| Compound | Space group | Theory | Result |
|---|---|---|---|
| tetragonal intermetallic ScMg₂Pd₅ | I4/mmm | r2SCAN | interband imaginary permittivity ε″ at 0.5 eV 83; interband imaginary permittivity ε″ at 0.75 eV 45; interband imaginary permittivity ε″ at 1 eV 18; interband imaginary permittivity ε″ at 1.25 eV 18; interband imaginary permittivity ε″ at 1.5 eV 22; interband imaginary permittivity ε″ at 2 eV 21 |
| tetragonal intermetallic HfNi₉Al₂ | P4/mmm | r2SCAN | interband imaginary permittivity ε″ at 3 eV 13; interband imaginary permittivity ε″ at 5 eV 8.6 |
| orthorhombic intermetallic La₂CuAl | Imm2 | r2SCAN | interband imaginary permittivity ε″ at 3 eV 12; interband imaginary permittivity ε″ at 5 eV 6.9 |
| orthorhombic intermetallic TaNb₂W₂ | Cmcm | r2SCAN | interband imaginary permittivity ε″ at 3 eV 20; interband imaginary permittivity ε″ at 5 eV 23 |
| monoclinic intermetallic YScIr | C2/m | r2SCAN | interband imaginary permittivity ε″ at 0.5 eV 64; interband imaginary permittivity ε″ at 0.75 eV 31; interband imaginary permittivity ε″ at 1 eV 19; interband imaginary permittivity ε″ at 1.25 eV 20; interband imaginary permittivity ε″ at 1.5 eV 26; interband imaginary permittivity ε″ at 2 eV 15 |
| monoclinic calcium iridium carbide (Ca₃IrC₄) | C2/m | r2SCAN | interband imaginary permittivity ε″ at 3 eV 12; interband imaginary permittivity ε″ at 5 eV 3.6 |
| Sc6SbAs3S2 | C2/m | r2SCAN | interband imaginary permittivity ε″ at 0.5 eV 6.4; interband imaginary permittivity ε″ at 0.75 eV 3.9; interband imaginary permittivity ε″ at 1 eV 4.5; interband imaginary permittivity ε″ at 1.25 eV 5.8; interband imaginary permittivity ε″ at 1.5 eV 6.7; interband imaginary permittivity ε″ at 2 eV 7.8 |
| rhombohedral titanium vanadium carbide (TiV₂C₂) | R3̄m | r2SCAN | interband imaginary permittivity ε″ at 3 eV 16; interband imaginary permittivity ε″ at 5 eV 9.8 |
| RhCu5 | C2/m | r2SCAN | interband imaginary permittivity ε″ at 3 eV 11; interband imaginary permittivity ε″ at 5 eV 5.7 |
| orthorhombic intermetallic Fe₃Ni₄Zn | Pmmm | r2SCAN | interband imaginary permittivity ε″ at 0.5 eV 84; interband imaginary permittivity ε″ at 0.75 eV 36; interband imaginary permittivity ε″ at 1 eV 29; interband imaginary permittivity ε″ at 1.25 eV 27; interband imaginary permittivity ε″ at 1.5 eV 27; interband imaginary permittivity ε″ at 2 eV 23 |
| monoclinic intermetallic PtAg₂Au₆ | C2/m | r2SCAN | interband imaginary permittivity ε″ at 3 eV 8.3; interband imaginary permittivity ε″ at 5 eV 4.9 |
| tetragonal cesium sodium nitride (CsNaN₄) | I4₁/amd | r2SCAN | interband imaginary permittivity ε″ at 3 eV 0.04; interband imaginary permittivity ε″ at 5 eV 0.21 |
| monoclinic titanium niobium nitride (Ti₃NbN) | C2/m | r2SCAN | interband imaginary permittivity ε″ at 3 eV 15; interband imaginary permittivity ε″ at 5 eV 11 |
| tetragonal intermetallic TiNbFe₂ | P4/mmm | r2SCAN | interband imaginary permittivity ε″ at 3 eV 22; interband imaginary permittivity ε″ at 5 eV 12 |
| monoclinic intermetallic Y₂AuSn | P2₁/m | r2SCAN | interband imaginary permittivity ε″ at 3 eV 8.1; interband imaginary permittivity ε″ at 5 eV 11 |
| tetragonal intermetallic Ta₈Mo | I4/mmm | r2SCAN | interband imaginary permittivity ε″ at 0.5 eV 110; interband imaginary permittivity ε″ at 0.75 eV 35; interband imaginary permittivity ε″ at 1 eV 15; interband imaginary permittivity ε″ at 1.25 eV 9.8; interband imaginary permittivity ε″ at 1.5 eV 9.0; interband imaginary permittivity ε″ at 2 eV 11 |
| monoclinic intermetallic ScAu₂Zn₂ | P2₁/m | r2SCAN | interband imaginary permittivity ε″ at 0.5 eV 59; interband imaginary permittivity ε″ at 0.75 eV 50; interband imaginary permittivity ε″ at 1 eV 41; interband imaginary permittivity ε″ at 1.25 eV 40; interband imaginary permittivity ε″ at 1.5 eV 32; interband imaginary permittivity ε″ at 2 eV 21 |
| tetragonal yttrium magnesium antimonide (Y₂MgSb₄) | P4̄m2 | r2SCAN+rVV10 | interband imaginary permittivity ε″ at 3 eV 13; interband imaginary permittivity ε″ at 5 eV 9.4 |
| monoclinic La₆SSb₂Se₃ | C2/m | r2SCAN+rVV10 | interband imaginary permittivity ε″ at 0.5 eV 36; interband imaginary permittivity ε″ at 0.75 eV 9.2; interband imaginary permittivity ε″ at 1 eV 3.7; interband imaginary permittivity ε″ at 1.25 eV 2.1; interband imaginary permittivity ε″ at 1.5 eV 1.7; interband imaginary permittivity ε″ at 2 eV 3.6 |
| orthorhombic intermetallic LaCoRu | Imma | r2SCAN | interband imaginary permittivity ε″ at 3 eV 21; interband imaginary permittivity ε″ at 5 eV 9.3 |
| rhombohedral intermetallic LaMg₂Ni₉ | R3̄m | r2SCAN | interband imaginary permittivity ε″ at 0.5 eV 101; interband imaginary permittivity ε″ at 0.75 eV 70; interband imaginary permittivity ε″ at 1 eV 49; interband imaginary permittivity ε″ at 1.25 eV 41; interband imaginary permittivity ε″ at 1.5 eV 30; interband imaginary permittivity ε″ at 2 eV 22 |
| tetragonal intermetallic ScMgZrCu | P4mm | r2SCAN | interband imaginary permittivity ε″ at 3 eV 9.5; interband imaginary permittivity ε″ at 5 eV 5.4 |
| hexagonal iron cobalt phosphide (FeCoP) | P6̄2m | r2SCAN | interband imaginary permittivity ε″ at 0.5 eV 18; interband imaginary permittivity ε″ at 0.75 eV 36; interband imaginary permittivity ε″ at 1 eV 32; interband imaginary permittivity ε″ at 1.25 eV 41; interband imaginary permittivity ε″ at 1.5 eV 26; interband imaginary permittivity ε″ at 2 eV 25 |
| Pd9GaSb2 | P4/mmm | r2SCAN | interband imaginary permittivity ε″ at 3 eV 12; interband imaginary permittivity ε″ at 5 eV 6.8 |
| tetragonal intermetallic Zr₄ZnGa | P4/mcc | r2SCAN | interband imaginary permittivity ε″ at 0.5 eV 82; interband imaginary permittivity ε″ at 0.75 eV 49; interband imaginary permittivity ε″ at 1 eV 38; interband imaginary permittivity ε″ at 1.25 eV 32; interband imaginary permittivity ε″ at 1.5 eV 21; interband imaginary permittivity ε″ at 2 eV 21 |
| Sr2ZnIn7 | P-4m2 | r2SCAN | interband imaginary permittivity ε″ at 0.5 eV 26; interband imaginary permittivity ε″ at 0.75 eV 18; interband imaginary permittivity ε″ at 1 eV 17; interband imaginary permittivity ε″ at 1.25 eV 27; interband imaginary permittivity ε″ at 1.5 eV 35; interband imaginary permittivity ε″ at 2 eV 27 |
| cubic intermetallic ZrTaAl₄ | F4̄3m | r2SCAN | interband imaginary permittivity ε″ at 0.5 eV 73; interband imaginary permittivity ε″ at 0.75 eV 35; interband imaginary permittivity ε″ at 1 eV 30; interband imaginary permittivity ε″ at 1.25 eV 22; interband imaginary permittivity ε″ at 1.5 eV 20; interband imaginary permittivity ε″ at 2 eV 26 |
| cubic intermetallic Ta₂MnCo | Fm3̄m | r2SCAN | interband imaginary permittivity ε″ at 3 eV 25; interband imaginary permittivity ε″ at 5 eV 13 |
| orthorhombic magnesium nickel silicide (Mg₂Ni₄Si₃) | Cmce | r2SCAN | interband imaginary permittivity ε″ at 3 eV 11; interband imaginary permittivity ε″ at 5 eV 8.3 |
| tetragonal intermetallic Ir₃Ga | I4/mmm | r2SCAN | interband imaginary permittivity ε″ at 3 eV 25; interband imaginary permittivity ε″ at 5 eV 8.5 |
| orthorhombic strontium gold antimonide (SrAu₅Sb₂) | Immm | r2SCAN | interband imaginary permittivity ε″ at 3 eV 11; interband imaginary permittivity ε″ at 5 eV 5.6 |
| CrP | P63/mmc | r2SCAN | interband imaginary permittivity ε″ at 3 eV 11; interband imaginary permittivity ε″ at 5 eV 11 |